Calculated properties

When Mo substituting for In in zinc-blende InSb [F-43m] (1 in 16) is calculated with PBEsol, the substitution energy is 3.04 eV.

We ran BEEF-vdW on the O_C defect in Si3C [P-6m2] (1 in 8) and found that its substitution energy is -1.75 eV.

We ran HSE06+D3(BJ) on Pb substituting for Sn (next to 3 S and 3 Se) in ZrSn2S2Se4 [P3m1] (1 in 8) (remark: doubtful: it includes the strain energy of another functional's geometry) and found that its substitution energy is 1.41 eV.

When the Cd_Al defect in ordered Sc0.25In0.25Al0.5N [C2/m] (1 in 8) is calculated with r2SCAN+rVV10 (remark: doubtful: it includes the strain energy of another functional's geometry), the substitution energy is 5.49 eV.

We ran MACE-MPA-0 (machine-learned potential) on the Mg_Ti defect in TiZr4Hf2Sc [P4/mmm] (1 in 4) and found that its substitution energy is -0.18 eV.

We ran r2SCAN+rVV10 on the Ga_Al defect in AlMo2Ti [F-43m] (1 in 16) and found that its substitution energy is 0.04 eV.

When the Nb_Mg defect in chalcopyrite magnesium silicon diphosphide (1 in 10) is calculated with HSE06 (remark: doubtful: it includes the strain energy of another functional's geometry), the substitution energy is 2.48 eV.

When the Ga_Ti defect in C15 Co2Ti (1 in 8) is calculated with LDA (remark: doubtful: it includes the strain energy of another functional's geometry), the substitution energy is 0.52 eV.

We ran r2SCAN+SOC on the Se_Te defect in RuZr6Te2 [P31m] (1 in 6) (remark: doubtful: it includes the strain energy of another functional's geometry) and found that its substitution energy is -0.53 eV.

When a vanadium substitutional on Cr (site 1 of 2) in Cr3Se4 [P-1] (1 in 12) is calculated with r2SCAN, the substitution energy is -0.72 eV.

When the In_Ag defect in Ag2Pd7Ba3 [C2/m] (1 in 6) is calculated with r2SCAN-L (remark: doubtful: it includes the strain energy of another functional's geometry), the substitution energy is -0.61 eV.

We ran optB86b-vdW on Pd substituting for Ir in Mo3Ir [Pm-3n] (1 in 8) (remark: doubtful: it includes the strain energy of another functional's geometry) and found that its substitution energy is 0.75 eV.

When the Hf_Ti defect in L12 titanium trialuminide [Pm-3m] (1 in 8) is calculated with r2SCAN, the substitution energy is 0.08 eV.

We ran MACE-MPA-0 (machine-learned potential) on the Cl_B defect in Ru5Nb3B2 [P4/mbm] (1 in 8) and found that its substitution energy is 4.15 eV.

We ran WC on the P_Cu defect in distrontium copper trioxide (Sr2CuO3) [Immm] (1 in 5) (remark: doubtful: it includes the strain energy of another functional's geometry) and found that its substitution energy is -1.33 eV.

When Al substituting for Zn (14-fold site) in Pd4Zn2GaSn [P4/mmm] (1 in 8) is calculated with r2SCAN+rVV10 (remark: doubtful: it includes the strain energy of another functional's geometry), the substitution energy is -0.38 eV.

When Si substituting for C in Hf2ZnC [P63/mmc] (1 in 8) is calculated with optPBE-vdW (remark: doubtful: it includes the strain energy of another functional's geometry), the substitution energy is 3.21 eV.

We ran HSE06 on the Cu_Ni defect (site 2 of 7) in Ni7PdGe4 [Pm] (1 in 14) and found that its substitution energy is 0.57 eV.

When the Pb_Al defect in G-phase Al12Mn (1 in 24) is calculated with r2SCAN+rVV10, the substitution energy is 1.59 eV.

When the Sn_Ga defect (site 3 of 3) in Ga4Zn3Ca2Si [C222] (1 in 12) is calculated with PET-MAD-S 1.6 (machine-learned potential), the substitution energy is 0.59 eV.

When Al substituting for Ni in InNiBi [F-43m] (1 in 8) is calculated with TM (remark: doubtful: it includes the strain energy of another functional's geometry), the substitution energy is 0.95 eV.

We ran PBEsol on the Ni_Ru defect (next to 8 Ru and 4 Ti) in Ru6TaTi [P4/mmm] (1 in 24) and found that its substitution energy is -0.01 eV.

When the Cd_Ag defect (4-fold site) in Sn4GaAg3Ba2 [P-4m2] (1 in 12) is calculated with r2SCAN, the substitution energy is -0.24 eV.

When the Cl_S defect (site 7 of 9) in ordered Hf0.6Zr0.4S1.8Se0.2 [P3m1] (1 in 27) is calculated with HSE06+D3(BJ) (remark: doubtful: it includes the strain energy of another functional's geometry), the substitution energy is 0.25 eV.